Computed values

| Compound | Symmetry | Case | Theory | Remark | Result |
|---|---|---|---|---|---|
| wurtzite AlN | P63mc, No. 186 | C-O pair (C(N)–O(N)), charge 0, atom: Al with 1 C at 1.88 Å, 2 N at 1.88 Å and 1 O at 2.03 Å, 1.9 Å from the defect | r2SCAN ΔSCF | such values missed their lab check, which had only other elements | ΔBE(Al 2p) vs. defect-free bulk -0.10 eV; Al 2p BE shift due to initial-state effects, relative to the perfect lattice -0.01 eV; final-state contribution to the Al 2p core-level shift relative to the perfect crystal -0.09 eV |
| RuOBr + Br⁻ channel of DEA to gaseous RuOBr2 | - | - | ωB97M-V//ωB97X-D3(BJ) | not checked against measurements; a ground state's spin is unsure | thermochemical threshold at 0 K -0.37 eV |
| Ta3B2 | P4/mbm, No. 127 | - | rev-vdW-DF2 | not checked against measurements | Gibbs formation energy at 200 °C, harmonic phonons -0.667 eV atom⁻¹; Gibbs formation energy at 300 °C, harmonic phonons -0.662 eV atom⁻¹; Gibbs formation energy at 400 °C, harmonic phonons -0.658 eV atom⁻¹ |
| reaction Ru(EtCp)(dmpd)* → Ru(dmpd)* + (EtCp)* on Ru(0001) precovered with 5.0 H per nm² | - | 1.59 nm² cell, dmpd: 2,4-dimethylpentadienyl | harmonic transition-state theory on rev-vdW-DF2 | this method missed its lab check on clean surfaces' barriers; the search may have missed a lower arrangement of the layer; DFT didn't follow the whole path; the saddle is mainly another motion than the bond's breaking; may be too fast, as any rise to the separated fragments isn't counted | decadic logarithm of the forward rate coefficient in s⁻¹ at 200 °C 2.9; decadic logarithm of the forward rate coefficient in s⁻¹ at 300 °C 4.7; decadic logarithm of the forward rate coefficient in s⁻¹ at 400 °C 6.0 |
| gas-phase abstraction Ru(Me-amd)2(CO)2 + H → Ru(CH3NC(CH3)NCH2)(Me-amd)(CO)2 + H2 | - | Me-amd: N,N'-dimethylacetamidinate | ωB97M-V//ωB97X-D3(BJ) | this method missed its lab check on activation energies | doublet TS enthalpy relative to isolated reactants (T = 298 K) 7.0 kJ mol⁻¹ |
| gaseous CoH(PF3)4 | - | 10 Pa in 100 Pa N2 | unimolecular rate theory on ωB97M-V//PBE0-D3(BJ) | this method missed its lab check on main-group rates | log k upper limit (base 10, k in s⁻¹) for total one-step unimolecular decomposition at 100 °C -5.5; log k upper limit (base 10, k in s⁻¹) for total one-step unimolecular decomposition at 200 °C 0.0; log k upper limit (base 10, k in s⁻¹) for total one-step unimolecular decomposition at 300 °C 3.6; log k upper limit (base 10, k in s⁻¹) for total one-step unimolecular decomposition at 400 °C 5.9; T at which k_uni,max = 0.01 s⁻¹ (upper bound, all one-step unimolecular decomposition channels) 160 °C |
| aqueous conversion of [Zn(C2H2N3)(H2O)5]⁺ (octahedral, singlet, ligand bound by 1 ring N) to [Zn(C2H2N3)(H2O)4]⁺ (trigonal bipyramidal, singlet, ligand bound by 1 ring N) | - | balanced by liquid water; ligand, in any protonation state: 1,2,3-triazole | LC-ωPBE-D3(BJ)/SMD//B3LYP-D4 with no outer waters | not checked against measurements | standard Gibbs energy change at 25 °C -3.4 kJ mol⁻¹ |
| Ge(100)-(2×1):H with one H bonded to each Ge of every dimer | - | band of the Ge-H stretch of GeH bonded to three Ge (2 modes per cell) at the reacting site after the step Ge-H* + MoO2Cl2 → Ge-MoO2Cl* + HCl, cell area 1.3 nm² | rev-vdW-DF2 | the product may have lower forms | average length of the stretching bonds 1.551 Å |
| amorphous Ga2O3 | - | O atom (bonded to 3 Ga at 1.81 to 1.92 Å), defect-free, melt-quenched sample 3 | r2SCAN with semicore states | such values missed their lab check; a learned potential made the glass | ¹⁷O quadrupolar coupling constant C_Q 4.39 MHz |
| gaseous Re(OH)2 | - | name: dihydroxorhenium | ωB97X-D3(BJ) | a ground state's spin is unsure | distance from the rhenium centre to a ligand oxygen atom 1.873 Å; θ(O–Re–O) 165 deg |
| bare Ir(111) | - | etch step CHF3(g) → CHF2 (on 1 Ir) + F (on 1 Ir) (CHF3 breaking its C-F bond), 1.02 nm² cell | transition-state theory on rev-vdW-DF2//r2SCAN+rVV10 | not checked against measurements; a structure isn't fully relaxed | log10 of the reaction rate per free site (s⁻¹) from the gas at 1 Torr and 25 °C -25.5; log10 of the reaction rate per free site (s⁻¹) from the gas at 1 Torr and 250 °C -13.4; log10 of the reaction rate per free site (s⁻¹) from the gas at 1 Torr and 600 °C -6.6; log10 of the rate constant (s⁻¹) from the adsorbed state at 25 °C -17.6; log10 of the rate constant (s⁻¹) from the adsorbed state at 250 °C -4.7 |
| bixbyite In2O3 | Ia-3 | Ga on In's site next to N on O's site, charge -1, on the In site with 6 O at 2.18 Å, atom: In with 1 N at 2.16 Å and 5 O at 2.16 to 2.29 Å, 2.2 Å from the defect | PBEsol ΔSCF on r2SCAN geometries | such values missed their lab check, which had only other elements | indium 3d core-electron binding energy minus its value at the same site in the defect-free lattice -0.64 eV; In 3d binding energy minus its site-averaged value in the defect-free lattice -0.63 eV |
| α-cristobalite SiO2(101) with a single-silanol density of 4.9 nm⁻² | - | band of the O-H stretch of OH bonded to Hf and Si (one mode per cell) at the reacting site after the step Hf-O-H* + SiCl4 → Hf-O-SiCl3* + HCl (earlier: HfCl4 binds at O-H and loses Cl as HCl, then H2O replaces the grafted group's Cl with OH, releasing HCl (three times)), cell area 1.6 nm² | DFT-PBEsol | not checked against measurements; a dipole slope is far from the other methods'; the product may have lower forms; rough, from few k-points | I_IR per cell (in-plane, x + y) 160 km/mol |
| H-passivated Si0.75Ge0.25(001)-2×1, except at the reaction site, pseudomorphic to Si with −1.0% in-plane strain | - | reaction Si2H6(g) → SiH3* + SiH3* (dissociative adsorption; SiH3 goes to the Si atom and SiH3 to the Ge atom) at the two atoms of one dimer (bare Si and bare Ge), 2.36 nm² surface cell | RPBE//r2SCAN+rVV10 | r2SCAN+rVV10 missed its lab check on barriers; one random arrangement of the alloy | E_a from the adsorbed state 0.74 eV; ΔE_TS with reactants at infinite separation as reference 0.89 eV; reverse barrier 2.40 eV; energetic span δE, max(E_j − E_i) with state j after state i 0.89 eV |
| reduced-density amorphous InGaZnO4 (ρ = 4.75 g cm⁻³) | - | Zn atom (with a share of the trapped electrons; neighbours O at 1.93, 1.94 and 2.03 Å; nearest metal In at 2.64 Å; 1.99 Å from the defect) at an O vacancy holding one H (charge -1; as H on metal; the missing O was bonded to 1 In, 1 Ga and 1 Zn; nearest metals In at 2.0 Å, Zn at 2.0 Å, Ga at 2.0 Å, Ga at 3.0 Å and Zn at 3.7 Å) | DFT (r2SCAN) | such values missed their lab check; a learned potential made the glass; it may ionize in a larger cell; metals trap two of the electrons, and in HSE06 such forms are almost never as stable as charge +1 | ⁶⁷Zn quadrupolar coupling constant C_Q -12.3 MHz; EFG tensor asymmetry 0.33 |
| P substituting for Al at the Σ3 (111)[1-10] symmetric tilt grain boundary in CsCl-type RhAl | - | most stable site, one solute atom per 0.61 nm² | DFT (r2SCAN) | - | closest P-Rh separation at the solute atom 2.37 Å; closest P-Al separation at the solute atom 2.38 Å; Voronoi cell volume of the P solute 12.9 Å³ |